First-principles data

Q: What does LAK on r²SCAN geometries give for an O atom (bonded to 3 In; 1.47 Å from the defect) at interstitial H (charge +1; as a hydroxyl; nearest metals In at 2.6 Å, In at 2.7 Å, Ga at 2.7 Å, In at 2.8 Å and In at 3.0 Å) in amorphous In-Ga-Zn-O (In:Ga:Zn = 2:1:2) (remark: such values missed their lab check; a learned potential made the glass)?
A: The ¹⁷O quadrupole coupling constant (C_Q) is 2.40 MHz.